According to LDA, an atomically thin sheet of hexagonal BiTeCl (bismuth tellurium chloride) [P6<sub>3</sub>mc] (2 layers) (remark: doubtful) has an IP of 5.4 eV.

According to PBEsol+DMFT, Mn substituting for Rh in trigonal Zr<sub>3</sub>Rh<sub>2</sub>PdAl<sub>3</sub> [P31m] (1 in 6) has a maximum PM-phase persistent d-shell moment of 0.510 μB and a maximum instantaneous local moment of a d shell of 2.071 μB.

At the r2SCAN+SOC level, orthorhombic ordered Hf<sub>0.25</sub>Ti<sub>1.75</sub>N [Imm2] (remark: doubtful: it includes the strain energy of another functional's geometry) shows a formation energy of -1.4 eV/atom.

At the PBEsol level, Ag substituting for Mg in Ba2MgAl7 [P-4m2] (1 in 4) shows a density of states N(E) averaged over approximately E<sub>F</sub> ± 0.4 eV of 0.318 states/eV per atom.

At the HSE06 level, tetragonal Ir<sub>3</sub>Pt(110) surface [P4/mmm] (3.8 Å film) shows a calculated E<sub>g</sub> of 0.0 eV.

According to r²SCAN, a neutral vacant Y site (site 2 of 2) in tetragonal Y<sub>3</sub>Pd<sub>12</sub>Ag [P4/mmm] (32-atom cell) has a mean outward NN displacement Δr around the defect of -0.085 Å and a maximum host-atom displacement of 0.169 Å.

At the HSE06 level, hexagonal LuScO<sub>3</sub> (lutetium scandium oxide) [P6<sub>3</sub>/mmc] shows an a-axis length of 3.521 Å and a c lattice constant of 12.35 Å.

According to LDA, trigonal ordered Sr<sub>0.5</sub>Ca<sub>0.5</sub>AuZn(11-20) surface [P-3m1] (4.5 Å film) (remark: doubtful: it includes the strain energy of another functional's geometry) has an E<sub>surf</sub> of 1.2 J m-2.

At the r²SCAN level, monoclinic Fe<sub>4</sub>NiInGa [Cm] shows a volume of 13 A^3/atom.

According to HISS, orthorhombic KNaPdS<sub>2</sub>(010) surface [Cmc2<sub>1</sub>] (5.5 Å film) has a CBM depth below vacuum of 1.2 eV.

At the r2SCAN+SOC level, orthorhombic Ta<sub>2</sub>Pd(100) surface [Fmmm] (12.7 Å film) (remark: doubtful: it includes the strain energy of another functional's geometry) shows an E<sub>surf</sub> of 2.7 J m-2.

According to r²SCAN, monoclinic Nb<sub>2</sub>Te<sub>3</sub>(010) surface [P2<sub>1</sub>/m] (3.6 Å film) has an IP of 4.7 eV.